Calculated properties

- Co6Ga5Hf (Cmmm), (010) face, 6.1 Å thick film: DFT-r2SCAN (remark: doubtful) total magnetic moment per atom 0.42 μ_B/atom
- FeCo3 (R-3m), (11-20) surface, 4.9 Å film: DFT-HSE06 total magnetic moment per atom 2.25 μ_B/atom
- FePd3 (R-3m), (11-20) face, 8.2 Å thick film: r2SCAN+rVV10 total magnetic moment per atom 1.05 μ_B/atom
- Pd2SnTi2 (R-3m), (10-11) face, 11.1 Å thick film: DFT-PBEsol total magnetic moment per atom 0.23 μ_B/atom
- Ge2MnZr (P4/nmm), (101) face, 10.4 Å thick film: DFT (LDA) total magnetic moment per atom 0.71 μ_B/atom
- CuPrSb2 (P4/nmm), (100) face, 6.5 Å thick film: DFT-PBEsol total magnetic moment per atom 0.52 μ_B/atom
- AlCuV, (001)-cut slab, around 8 angstroms thick, outermost copper swapped out for manganese: DFT-r2SCAN total magnetic moment per atom 1.42 μ_B/atom
- Al5Co4Ir (P4/mmm), (101) face, 11.2 Å thick film: BEEF-vdW total magnetic moment per atom 0.20 μ_B/atom
- Ag3Al7, (110)-cut slab, thickness ≈ 12 Å, indexed as {551} in the underlying cubic cell, Co substituted for the outermost Al: DFT-HSE06 total magnetic moment per atom 0.20 μ_B/atom
- BaMnP2O7 (P-1): DFT-HSE06 total magnetic moment per atom 0.45 μ_B/atom
- FeGeSc (I4/mmm), (100) face, 7.8 Å thick film: DFT-r2SCAN total magnetic moment per atom 0.56 μ_B/atom
- Cd2Pr (P6/mmm): PBEsol+U+SOC total magnetic moment per atom 0.93 μ_B/atom
- Co2Ga2Sr, (100)-cut slab, around 10 Å in thickness: DFT (LDA) total magnetic moment per atom 0.11 μ_B/atom
- Ti3Rh6Fe2Co (C2/m): DFT-PBEsol total magnetic moment per atom 0.37 μ_B/atom
- BiFeO4 (I41md), (110) face, 9.7 Å thick film: DFT-PBEsol total magnetic moment per atom 0.50 μ_B/atom
- FeO4Se (Pmn21), (100) face, 11.9 Å thick film: DFT-HSE06 (remark: not the ground state) total magnetic moment per atom 0.67 μ_B/atom
- Hf2Se3Te3V (Cm): r2SCAN+D3(BJ) total magnetic moment per atom 0.18 μ_B/atom
- Ag3Al3Co2 (Cm), (010) face, 4.3 Å thick film: DFT-r2SCAN total magnetic moment per atom 0.41 μ_B/atom
- Co2Pt2NiAl, (010) film, about 7 Å thick (on the ordered crystal's own axes), with Fe for the outermost Al: DFT (LDA) total magnetic moment per atom 0.97 μ_B/atom
- CaO3V, (100)-cut slab, around 8 Å in thickness: HSE12s total magnetic moment per atom 0.20 μ_B/atom
- CoPt3, (111)-cut slab, around 11 Å in thickness: DFT-r2SCAN total magnetic moment per atom 0.77 μ_B/atom
- Cu2FeS4Sn (I-42m), (100) face, 13.5 Å thick film: DFT-r2SCAN (remark: not the ground state) total magnetic moment per atom 0.51 μ_B/atom
- GaNi8Pt2 (C2/m), (001) face, 10.9 Å thick film: DFT-HSE06 total magnetic moment per atom 0.65 μ_B/atom
- Cr2Pt8V (Immm), (001) face, 11.5 Å thick film: vdW-DF2 total magnetic moment per atom 0.50 μ_B/atom